Formula  Space group  Case  Theory  Remark  Result
cubic indium(III) phosphide  F-43m  Rh atom occupying an In lattice site  HSE06  unreliable, as a larger cell changes the relaxation energy greatly  average phonon energy ⟨ħω⟩ for electron trapping at a defect of charge +1 24 meV
diamond-cubic Ge  Fd-3m  K on Ge's site  HSE06  an unsure finite-size correction; a charge may not be stable; not converged with the cell's size; unreliable, as a larger cell changes the relaxation energy greatly; this method missed its lab check on levels  mean phonon energy E_ph for capture of a hole by the -2 charge state 17 meV
cubic boron arsenide  F-43m  P atom occupying a B lattice site  HSE06  unreliable, as a larger cell changes the relaxation energy greatly  mean phonon energy E_ph for capture of a hole by the +1 charge state 43 meV
c-boron phosphide  -  Ta atom occupying a B lattice site  r2SCAN with HSE06 band edges  a charge may not be stable; unreliable, as a larger cell changes the relaxation energy greatly  average phonon energy ⟨ħω⟩ for electron trapping at a defect of charge +1 22 meV
zinc-blende gallium(III) arsenide  -  P atom occupying a Ga lattice site  HSE06  unreliable, as a larger cell changes the relaxation energy greatly  average phonon energy ⟨ħω⟩ for electron trapping at a defect of charge +2 23 meV
α-stannous oxide  -  Ta interstitial  DD-RSH-CAM  an unsure finite-size correction; a lower state may be missing; a charge may not be stable; unreliable, as a larger cell changes the relaxation energy greatly; this method missed its lab check on levels  mean phonon energy E_ph for capture of a hole by the +1 charge state 44 meV
zinc-blende Ge0.5Si0.5  -  Na atom occupying a Ge lattice site  HSE06  not converged with the cell's size; unreliable, as a larger cell changes the relaxation energy greatly  mean phonon energy E_ph for capture of a hole by the -2 charge state 26 meV
cubic AlSb (aluminum antimonide)  F-43m  C interstitial  HSE06  a lower state may be missing; a charge may not be stable; unreliable, as a larger cell changes the relaxation energy greatly; this method missed its lab check on levels  mean phonon energy E_ph for capture of a hole by the -1 charge state 26 meV
2H-tungsten diselenide  -  La atom occupying a W lattice site  r2SCAN+rVV10 with HSE06 band edges  the carriers may be the host's own; not converged with the cell's size; unreliable, as a larger cell changes the relaxation energy greatly; this method missed its lab check on levels  average phonon energy ⟨ħω⟩ for electron trapping at a defect of charge 0 18 meV
diamond cubic Si  Fd-3m  Au on Si's site  HSE06  unreliable, as a larger cell changes the relaxation energy greatly  mean phonon energy E_ph for capture of a hole by the -1 charge state 38 meV
GeSi3  P-4m2  Ta on Si's site, an ordered alloy, on the 2g site with 2 Si + 2 Ge neighbours at a mean 2.38 Å  DD-RSH-CAM  a charge may not be stable; unreliable, as a larger cell changes the relaxation energy greatly; this method missed its lab check on levels  mean phonon energy E_ph for capture of a hole by the 0 charge state 15 meV
zinc-blende gallium antimonide  -  As atom occupying a Ga lattice site  DD-RSH-CAM  an unsure finite-size correction; unreliable, as a larger cell changes the relaxation energy greatly  average phonon energy ⟨ħω⟩ for electron trapping at a defect of charge +1 18 meV